Computed values

Calculations on an V atom occupying an Ru site in amorphous Ru72B28 (sample mean, one value per site) with RPBE on r2SCAN geometries (remark: the same calculation in r2SCAN missed its lab check; a learned potential made the glass; sites were chosen for an easy hop of the host's atom) yield a vacancy-mechanism activation energy referenced to Ru self-diffusion, ΔE_m − E_b with E_b positive for attraction of -0.11 eV. Calculations on an In atom occupying an Ru site in amorphous Ru80P20 (sample mean, one value per site) with PBEsol on r2SCAN geometries (remark: the same calculation in r2SCAN missed its lab check; a learned potential made the glass; some hops end in hardly any well; only 2 sites gave a value; sites were chosen for an easy hop of the host's atom) yield a vacancy-mechanism activation energy referenced to Ru self-diffusion, ΔE_m − E_b with E_b positive for attraction of -1.10 eV. With RPBE on r2SCAN geometries, we obtain for an Zn atom occupying an Ru site in amorphous Ru50Zr50 (sample mean, one value per site) (remark: the same calculation in r2SCAN missed its lab check; a learned potential made the glass; some hops differ from the host atom's; sites were chosen for an easy hop of the host's atom) a vacancy-mechanism activation energy referenced to Ru self-diffusion, ΔE_m − E_b with E_b positive for attraction of 0.07 eV. With RPBE on r2SCAN geometries, we obtain for an Y atom occupying an Ru site in amorphous Ru50Zr50 (sample mean, one value per site) (remark: the same calculation in r2SCAN missed its lab check; a learned potential made the glass; some hops differ from the host atom's; only 1 site gave a value; sites were chosen for an easy hop of the host's atom) a vacancy-mechanism activation energy referenced to Ru self-diffusion, ΔE_m − E_b with E_b positive for attraction of -0.91 eV.